DFT results

Crystal; Space group; Case; Theory; Remark; Calculated E_gap [eV]; experiment
Cs4AuCuAs2; C2/m; -; GW (G₀W₀@r²SCAN); -; 1.66; -
GePbSi2; Cm; -; hybrid DFT (HSE06); -; 0.00; -
zinc blende gallium arsenide; -; -; hybrid DFT (HSE06); -; 1.39; band gap = 1.43 eV (sphalerite, at Γ)
Sr2AlNbO6 (strontium aluminum niobate); I4/m; -; hybrid DFT (HSE06); -; 4.59; -
MgMn2O3; Immm; -; hybrid DFT (HSE06); not the ground state; 1.87; -
Sn2OFBr; Cmme; +1.8% shear strain between [010] and [001]; DFT (PBEsol); -; 1.38; -
CuOTeY; P4/nmm; pressurized to 5 GPa; Hartree-Fock; -; 7.48; -
Al3As2In2Sb3; R3m; (0001) biaxial strain, ε = -4.5%; r²SCANh; -; 1.10; -
Cu2CdSnTe4; I-42m; +0.75% uniaxial strain along [100]; hybrid DFT (HSE06); -; 0.72; -
W-Mo compound WMo5; Cmmm; -; optB88-vdW; -; 0.00; -
Ta2TiVN4 (tantalum titanium vanadium nitride); P4mm; -; vdW-DF3-opt2; -; 0.00; -
ZnO (zinc oxide); P63mc; (11-20) biaxial strain, ε = -0.5%; vdW-DF-cx; -; 0.67; unstrained ZnO (phase not stated): band gap = 3.2 eV (near room temperature)